monoclinic Na4Yb2GeP4 (Cc, #9) was studied in r2SCAN, where its nearest-neighbour Ge–P distance equals 2.32 angstrom, its nearest-neighbour Na–P distance equals 2.77 angstrom and its nearest-neighbour Yb–P distance equals 2.86 angstrom.

Within r2SCAN, Nb3Rh2Au (P4/mmm) is found to have a nearest-neighbour Nb–Rh distance of 2.76 angstrom and a distance between nearest gold atoms of 2.84 angstrom.

Within r2SCAN, tetragonal Mg2Au3In (P4/mmm, #123) is found to have a nearest-neighbour Mg–Au distance of 2.81 angstrom and a nearest-neighbour Au–In distance of 3.00 angstrom.

Within r²SCAN+rVV10, C20H30MnN16O4S2 (P-1) is found to have a nearest-neighbour C–H distance of 1.08 angstrom, a nearest-neighbour C–N distance of 1.18 angstrom, a nearest-neighbour O–N distance of 1.22 angstrom, a nearest-neighbour C–S distance of 1.62 angstrom and a nearest-neighbour Mn–N distance of 2.16 angstrom.

tetragonal HfCu2 (I4/mmm, #139) was studied in r2SCAN, where its distance between nearest copper atoms equals 2.60 angstrom and its nearest-neighbour Hf–Cu distance equals 2.69 angstrom.

Within r2SCAN, hexagonal YRhBi (P-62m, #189) is found to have a nearest-neighbour Rh–Bi distance of 2.83 angstrom and a nearest-neighbour Y–Rh distance of 3.03 angstrom.

orthorhombic ZrVGa (Pnma, #62) was studied in r2SCAN, where its nearest-neighbour V–Ga distance equals 2.60 angstrom and its nearest-neighbour Zr–Ga distance equals 2.80 angstrom.

Hf3O (P6322) was studied in r2SCAN, where its nearest-neighbour Hf–O distance equals 2.25 angstrom.

Within r2SCAN, monoclinic Ba3TeO6 (barium orthotellurate) (P2_1/c, #14) is found to have a nearest-neighbour Te–O distance of 1.94 angstrom and a nearest-neighbour Ba–O distance of 2.55 angstrom.

monoclinic RaSrP6 (Cm, #8) was studied in r2SCAN, where its distance between nearest phosphorus atoms equals 2.18 angstrom, its nearest-neighbour Sr–P distance equals 3.10 angstrom and its nearest-neighbour Ra–P distance equals 3.22 angstrom.

Within r2SCAN, triclinic Li3Zr4F19 (P-1, #2) is found to have a nearest-neighbour Li–F distance of 1.89 angstrom and a nearest-neighbour Zr–F distance of 1.94 angstrom.

Ba2AgAl7 (P-4m2) was studied in r2SCAN, where its nearest-neighbour Ag–Al distance equals 2.70 angstrom, its distance between nearest aluminum atoms equals 2.70 angstrom and its nearest-neighbour Ba–Al distance equals 3.48 angstrom.

Within r2SCAN, tetragonal Ac3Ta2N5S2 (I4/mmm, #139) is found to have a nearest-neighbour Ta–N distance of 1.96 angstrom, a nearest-neighbour Ac–N distance of 2.76 angstrom and a nearest-neighbour Ta–S distance of 2.80 angstrom.

Within r²SCAN+rVV10, monoclinic CsPbAcSe3 (P2_1/m, #11) is found to have a nearest-neighbour Pb–Se distance of 2.74 angstrom, a nearest-neighbour Ac–Se distance of 3.06 angstrom and a nearest-neighbour Cs–Se distance of 3.61 angstrom.

Within r2SCAN, tetragonal ScIrAl5 (P4/mmm, #123) is found to have a nearest-neighbour Ir–Al distance of 2.51 angstrom, a distance between nearest aluminum atoms of 2.71 angstrom and a nearest-neighbour Sc–Al distance of 2.90 angstrom.

Within r2SCAN, monoclinic Mg2MnTiN4 (P2/m, #10) is found to have a nearest-neighbour Mn–N distance of 2.04 angstrom, a nearest-neighbour Ti–N distance of 2.06 angstrom and a nearest-neighbour Mg–N distance of 2.16 angstrom.

orthorhombic ordered Ba0.5Sr0.5Fe2O4 (Imm2, #44) was studied in r²SCAN+U, where its nearest-neighbour Fe–O distance equals 1.86 angstrom, its nearest-neighbour Sr–O distance equals 2.55 angstrom and its nearest-neighbour Ba–O distance equals 2.74 angstrom.

cubic Ru2Si (Fd-3m, #227) was studied in r2SCAN, where its nearest-neighbour Ru–Si distance equals 2.38 angstrom.

Within r²SCAN+U, LiTl3Cr2Cl9 (P-3m1) is found to have a nearest-neighbour Cr–Cl distance of 2.38 angstrom, a nearest-neighbour Li–Cl distance of 2.54 angstrom and a nearest-neighbour Tl–Cl distance of 3.39 angstrom.

cubic AuIr2S4 (Fd-3m, #227) was studied in r2SCAN, where its nearest-neighbour Ir–S distance equals 2.37 angstrom and its nearest-neighbour Au–S distance equals 2.45 angstrom.

triclinic Ag3Au4Zn4 (P-1, #2) was studied in r2SCAN, where its nearest-neighbour Au–Zn distance equals 2.62 angstrom and its nearest-neighbour Ag–Zn distance equals 2.73 angstrom.

orthorhombic PdPt (Pmmn, #59) was studied in r2SCAN, where its nearest-neighbour Pd–Pt distance equals 2.77 angstrom.

Within r²SCAN+rVV10, triclinic C13H13N3O3 (P-1, #2) is found to have a nearest-neighbour C–H distance of 1.08 angstrom, a nearest-neighbour O–N distance of 1.24 angstrom, a nearest-neighbour C–N distance of 1.33 angstrom, a distance between nearest carbon atoms of 1.35 angstrom and a nearest-neighbour C–O distance of 1.35 angstrom.

Within r2SCAN, Ca3Ni7C2 (R-3m) is found to have a nearest-neighbour Ni–C distance of 1.93 angstrom, a distance between nearest nickel atoms of 2.51 angstrom and a nearest-neighbour Ca–Ni distance of 2.85 angstrom.